{"formula": "pristine AlN (10-10) facet", "case": "surface Al atom (bonded to 3 N, and to O of the adsorbate; level with the adsorbate-free surface's top heavy atom; one of 5 alike) beside reacted W(CO)6 (split into C6O5W (on Al and N) and O (on Al)), at a coverage of 1.08/nm²", "xc": "PBEsol ΔSCF on r²SCAN+rVV10 geometries", "remark": "its lab check passed, but had no case like this; its calibration, in a metal, may not carry over; other products may be lower", "Al 2p3/2 core ionization energy (relative to the vacuum level of the surface with no adsorbate, calibrated using one experimental peak) [eV]": 78.07}
{"formula": "bare Al(111)", "case": "surface Al atom (bonded to 6 Al, and to Cl and W of the adsorbate; 0.3 Å above the adsorbate-free surface's top heavy atom) beside the adsorbed product of the step WCl5 → WCl4* + Cl*, coverage 0.91 per nm²", "xc": "RPBE ΔSCF on r²SCAN+rVV10 geometries", "remark": "its lab check passed, but had no case like this; the product may have lower forms", "binding energy of the Al 2p3/2 photoemission line (zero at the Fermi level, calibrated using one measured line) [eV]": 73.19, "aluminum 2p3/2 core-electron binding energy shift (ΔCEBE) from the same level in the substrate [eV]": 0.55}